We ran r2SCAN on HSE06 geometries on Ge on Y's site next to a vacancy of O in cubic Y2O3 (Ia-3) (charge -2, spin 1/2, on the Y site with 6 O at a mean 2.28 Å, about C1 symmetry, nucleus: Y with 5 O at 2.23 to 2.29 Å, 3.24 Å from the atom with the most spin) (remark: the isotropic part lacks core polarization) and found that its isotropic part of the ⁸⁹Y hyperfine tensor is -8.47 MHz and its Y-89 axial HFCC b (A∥ = a_iso + 2b) is -1.69 MHz.